{"formula": "single W adatom on Cl-covered Cu(100) (θ_Cl = 0.25 ML)", "xc": "r2SCAN+rVV10", "remark": "the adatom is metastable, as it's lower once it enters or rearranges the surface; functionals disagree on its spin; the added element's arrangement is assumed", "shortest distance to an Cl atom at the most stable adsorption site [Å]": 2.40, "height above the topmost atom of the clean surface at the most stable adsorption site [Å]": 0.32, "Bader partial charge at the energetically preferred site [e]": 1.36, "Hirshfeld spin moment (absolute value) of the adsorbed atom at its global-minimum adsorption site [μB]": 1.82}